CoSi2 (Fm-3m), (211) surface, fluorite-type structure, 16.3 Å slab, relaxed in the 1×1 cell, cut between atomic planes 1.08 Å apart, with Co and Si outermost on both sides, for the Co atom 0.85 Å below the outermost atom by r2SCAN -> out-of-plane displacement Δz from the bulk site (positive outward) 0.02 Å, lateral atomic relaxation from the bulk-truncated position 0.28 Å, QTAIM atomic charge -0.92 e, shortest cobalt-silicon distance 2.227 Å
wolfram (Im-3m, No. 229), step kink (step edge ∥ [1-11]) on the (110) surface, unreconstructed, from the vicinal (11 7 -2) surface with kinks 7.3 Å apart and terraces 8.7 Å wide, mean over the W atoms with 10 neighbours within 3.28 Å by PBEsol -> z − z_bulk (z along the outward normal of the vicinal surface) -0.07 Å, mean signed deviation of bond lengths from their bulk values -1.2 %, occupied d-band center relative to the Fermi level -2.46 eV
nickel (Fm-3m, No. 225), open [11-2] step on the (111) surface, unreconstructed, one layer high, from the vicinal (465) surface with terraces 12.2 Å wide, mean over the Ni atoms with 9 neighbours within 2.94 Å by PBEsol -> z − z_bulk (z along the outward normal of the vicinal surface) -0.02 Å, mean signed deviation of bond lengths from their bulk values -0.6 %, occupied d-band center relative to the Fermi level -1.82 eV, atomic moment μat 0.68 μB
nickel disilicide, open [11-2] step on the (111) surface, fluorite structure, unreconstructed, terrace ending in a whole Si-Ni-Si layer, one layer high, from the vicinal (597) surface with terraces 13.3 Å wide, lowest-energy edge termination in PBEsol at midway chemical potentials, whose least coordinated atom is Si with 5 neighbours, stoichiometric, for the Ni atom with 6 neighbours within 2.80 Å by PBEsol -> z − z_bulk (z along the outward normal of the vicinal surface) -0.14 Å, mean signed deviation of bond lengths from their bulk values -2.0 %, occupied d-band center relative to the Fermi level -2.93 eV
(110)-oriented nickel monosilicide surface (Pnma, No. 62), MnP-type structure, axes b < a < c, 16.8 Å slab, relaxed in the 1×1 cell, a corrugated cut whose sides interlock by 0.40 Å, with Si outermost on both sides, for the outermost Si atom by r2SCAN -> out-of-plane displacement Δz from the bulk site (positive outward) -0.70 Å, lateral atomic relaxation from the bulk-truncated position 1.16 Å, QTAIM atomic charge 0.29 e, shortest silicon-nickel distance 2.25 Å
(211)-oriented CuBe surface (Pm-3m, No. 221), 16.4 Å slab, relaxed in the 1×1 cell, cut between atomic planes 1.09 Å apart, with Cu and Be outermost on both sides, for the Be atom 0.03 Å below the outermost atom by r2SCAN -> out-of-plane displacement Δz from the bulk site (positive outward) -0.19 Å, lateral atomic relaxation from the bulk-truncated position 0.06 Å, QTAIM atomic charge 1.28 e, shortest beryllium-copper distance 2.182 Å
(100)-oriented cadmium(II) selenide surface (F-43m, No. 216), 18.4 Å slab, relaxed in the 1×1 cell, cut between atomic planes 1.53 Å apart, with Se outermost on one side and Cd on the other, on the side cut with Cd outermost, for the outermost Cd atom by r2SCAN (remark: may depend on the slab's thickness) -> out-of-plane displacement Δz from the bulk site (positive outward) -0.92 Å, lateral atomic relaxation from the bulk-truncated position 1.66 Å, QTAIM atomic charge 0.50 e, shortest cadmium-selenium distance 2.774 Å, atomic moment μat 0.00 μB
elemental ruthenium (P6_3/mmc, No. 194), alternating A- and B-type close-packed steps on the (0001) surface, unreconstructed, one layer high, from the vicinal (0 1 -1 12) surface with terraces 14.0 Å wide, with two sorts of step in turn, for the Ru atom with 11 neighbours within 3.15 Å by PBEsol -> z − z_bulk (z along the outward normal of the vicinal surface) 0.03 Å, mean signed deviation of bond lengths from their bulk values -0.2 %, occupied d-band center relative to the Fermi level -3.10 eV
elemental rhodium (Fm-3m, No. 225), [1-10]-oriented step edge on the (110) face, unreconstructed, one layer high, from the vicinal (5 5 -1) surface with terraces 9.4 Å wide, for the Rh atom with 9 neighbours within 3.20 Å by PBEsol -> z − z_bulk (z along the outward normal of the vicinal surface) -0.05 Å, mean signed deviation of bond lengths from their bulk values -1.3 %, occupied d-band center relative to the Fermi level -2.68 eV
(310)-oriented carbon surface (Fd-3m, No. 227), 18.0 Å slab, relaxed in the 1×1 cell, a cut that shares one atomic plane's atoms between the two sides, for the C atom 0.28 Å below the outermost atom by r2SCAN -> out-of-plane displacement Δz from the bulk site (positive outward) -0.07 Å, lateral atomic relaxation from the bulk-truncated position 0.58 Å, QTAIM atomic charge -0.04 e, nearest-neighbor C-C distance 1.411 Å
(210)-oriented lithium fluoride surface (Fm-3m, No. 225), 16.1 Å slab, relaxed in the 1×1 cell, cut between atomic planes 0.89 Å apart, with Li and F outermost on both sides, for the Li atom 1.00 Å below the outermost atom by r2SCAN -> out-of-plane displacement Δz from the bulk site (positive outward) -0.09 Å, lateral atomic relaxation from the bulk-truncated position 0.06 Å, QTAIM atomic charge 0.91 e, shortest lithium-fluorine distance 1.877 Å
(101)-oriented platinum monosilicide surface (Pnma, No. 62), MnP-type structure, axes b < a < c, 16.3 Å slab, relaxed in the 1×1 cell, cut between atomic planes 0.78 Å apart, with Si outermost on both sides, for the Si atom 0.28 Å below the outermost atom by r2SCAN (remark: in r2SCAN the structure is unstable, or nearly so, even before it's strained) -> out-of-plane displacement Δz from the bulk site (positive outward) 0.11 Å, lateral atomic relaxation from the bulk-truncated position 0.11 Å, QTAIM atomic charge 0.86 e, shortest silicon-platinum distance 2.473 Å
(100)-oriented disilicon dinitride oxide surface (Cmc2_1, No. 36), sinoite structure, axes c < b < a, 17.8 Å slab, relaxed in the 1×1 cell, a cut that shares one atomic plane's atoms between the two sides, with O outermost on both sides, for the Si atom 1.22 Å below the outermost atom by r2SCAN (remark: may depend on the slab's thickness; the clean faces are a reconstruction, which may need heat to form; the slab may have begun to change phase, so it may depend on the thickness) -> out-of-plane displacement Δz from the bulk site (positive outward) -0.23 Å, lateral atomic relaxation from the bulk-truncated position 0.53 Å, QTAIM atomic charge 3.09 e, shortest silicon-oxygen distance 1.732 Å
MgAl2O4 (Fd-3m), (311) surface, spinel structure, 14.6 Å slab, relaxed in the 1×1 cell, a cut that shares one atomic plane's atoms between the two sides, with O outermost on both sides, on one of the slab's two faces, for the Al atom 0.71 Å below the outermost atom by r2SCAN (remark: may depend on the slab's thickness) -> out-of-plane displacement Δz from the bulk site (positive outward) -0.21 Å, lateral atomic relaxation from the bulk-truncated position 0.44 Å, QTAIM atomic charge 2.45 e, shortest aluminum-oxygen distance 1.71 Å
RuTi (Pm-3m), (100) surface, 15.3 Å slab, relaxed in the 1×1 cell, cut between atomic planes 1.53 Å apart, with Ti outermost on one side and Ru on the other, on the side cut with Ru outermost, for the Ti atom 1.25 Å below the outermost atom by r2SCAN (remark: r2SCAN probably overstates the clean faces' magnetism) -> out-of-plane displacement Δz from the bulk site (positive outward) 0.07 Å, lateral atomic relaxation from the bulk-truncated position 0.00 Å, QTAIM atomic charge 1.40 e, shortest titanium-ruthenium distance 2.503 Å, atomic moment μat 0.00 μB
Ir3Ta (Pm-3m), (100) surface, L12 structure, 15.6 Å slab, relaxed in the 1×1 cell, cut between atomic planes 1.95 Å apart, with Ir and Ta outermost on one side and Ir on the other, on the side cut with Ir outermost, for the Ir atom 1.86 Å below the outermost atom by r2SCAN -> out-of-plane displacement Δz from the bulk site (positive outward) -0.03 Å, lateral atomic relaxation from the bulk-truncated position 0.00 Å, QTAIM atomic charge -0.43 e, nearest-neighbor Ir-Ir distance 2.693 Å
iridium (Fm-3m, No. 225), [001]-oriented step edge on the (110) face, unreconstructed, one layer high, from the vicinal (430) surface with terraces 9.5 Å wide, for the Ir atom with 9 neighbours within 3.25 Å by PBEsol -> z − z_bulk (z along the outward normal of the vicinal surface) -0.05 Å, mean signed deviation of bond lengths from their bulk values -0.9 %, occupied d-band center relative to the Fermi level -3.21 eV
(100)-oriented tantalum monophosphide surface (I4_1md, No. 109), NbAs-type structure, 16.6 Å slab, relaxed in the 1×1 cell, a cut that shares one atomic plane's atoms between the two sides, with Ta and P outermost on both sides, on one of the slab's two faces, for the P atom 1.47 Å below the outermost atom by r2SCAN (remark: r2SCAN probably overstates the clean faces' magnetism; the clean faces are a reconstruction, which may need heat to form) -> out-of-plane displacement Δz from the bulk site (positive outward) 0.11 Å, lateral atomic relaxation from the bulk-truncated position 0.13 Å, QTAIM atomic charge -1.10 e, shortest phosphorus-tantalum distance 2.4 Å
(211)-oriented columbium surface (Im-3m, No. 229), 16.2 Å slab, relaxed in the 1×1 cell, cut between atomic planes 1.35 Å apart, for the Nb atom 1.15 Å below the outermost atom by r2SCAN (remark: r2SCAN probably overstates the clean faces' magnetism) -> out-of-plane displacement Δz from the bulk site (positive outward) -0.02 Å, lateral atomic relaxation from the bulk-truncated position 0.07 Å, QTAIM atomic charge 0.04 e, nearest-neighbor Nb-Nb distance 2.824 Å
RuO2 (P42/mnm), (110) surface, rutile-type structure, 15.8 Å slab, relaxed in the 1×1 cell, cut between atomic planes 0.70 Å apart, with O outermost on both sides, for the outermost O atom by r2SCAN -> out-of-plane displacement Δz from the bulk site (positive outward) -0.06 Å, lateral atomic relaxation from the bulk-truncated position 0.00 Å, QTAIM atomic charge -0.78 e, shortest oxygen-ruthenium distance 1.889 Å
TiN (Fm-3m), open step along [11-2] on the N-ended (111) surface, unreconstructed, one layer high, from the vicinal (7 11 9) surface with terraces 13.4 Å wide, second lowest-energy edge termination in PBEsol at midway chemical potentials, whose least coordinated atom is N with 2 neighbours, stoichiometric, for the N atom with 4 neighbours within 2.53 Å by PBEsol -> z − z_bulk (z along the outward normal of the vicinal surface) -0.21 Å, mean signed deviation of bond lengths from their bulk values -5.2 %
(01-12)-oriented lithium metatantalate surface (R3c, No. 161), LiNbO3-type structure, 18.7 Å slab, relaxed in the 1×1 cell, cut between atomic planes 1.03 Å apart, with Li outermost on one side and O on the other, on the side cut with Li outermost, for the Ta atom 1.89 Å below the outermost atom by r2SCAN (remark: may depend on the slab's thickness) -> out-of-plane displacement Δz from the bulk site (positive outward) 0.15 Å, lateral atomic relaxation from the bulk-truncated position 0.05 Å, QTAIM atomic charge 2.93 e, shortest tantalum-oxygen distance 1.836 Å
(111)-oriented boron monophosphide surface (F-43m, No. 216), 18.3 Å slab, relaxed in the 1×1 cell, cut between atomic planes 1.96 Å apart, with B outermost on one side and P on the other, on the side cut with B outermost, for the P atom 0.38 Å below the outermost atom by r2SCAN (remark: may depend on the slab's thickness) -> out-of-plane displacement Δz from the bulk site (positive outward) 0.06 Å, lateral atomic relaxation from the bulk-truncated position 0.00 Å, QTAIM atomic charge -1.04 e, shortest phosphorus-boron distance 1.89 Å, atomic moment μat 0.04 μB
(001)-oriented molybdenum hemicarbide surface (Pbcn, No. 60), ζ-Fe2N-type structure, axes a < c < b, 15.6 Å slab, relaxed in the 1×1 cell, a cut that shares one atomic plane's atoms between the two sides, with C outermost on both sides, for the outermost C atom by r2SCAN -> out-of-plane displacement Δz from the bulk site (positive outward) -0.17 Å, lateral atomic relaxation from the bulk-truncated position 2.14 Å, QTAIM atomic charge -1.11 e, shortest carbon-molybdenum distance 1.94 Å